Computed values

When TiTa$_2$Nb (space group P4/mmm, #123) is calculated with r2SCAN, the nearest-neighbour bond length d(Ta–Nb) is 2.85 Å and the nearest-neighbour bond length d(Ti–Ta) is 2.85 Å.
We ran r²SCAN+rVV10 on Cs$_4$AuI$_3$ (space group Cmmm, #65) and found that its nearest-neighbour bond length d(Cs–Au) is 3.68 Å and its nearest-neighbour bond length d(Cs–I) is 3.78 Å.